Computed values

According to HSE06//r2SCAN+rVV10, hydroxylated wurtzite ZnO(0001) (5.6 bridging OH nm⁻²) after Cl substitution of 3.7 OH nm⁻² (periodic surface cell, 1.08 nm² in area) (remark: the polar slab has an unscreened field) has a vacuum level shift relative to the unmodified surface, referenced to the electrostatic potential deep in the slab of 2.46 eV.
According to rev-vdW-DF2//r2SCAN+rVV10, initially bare C-type (bixbyite) In2O3(111) after 2-for-1 substitution of Cl for O at 1.7 O sites per square nanometer (periodic surface cell, 1.78 nm² in area) has a vacuum level shift relative to the unmodified surface, referenced to the electrostatic potential deep in the slab of 0.56 eV.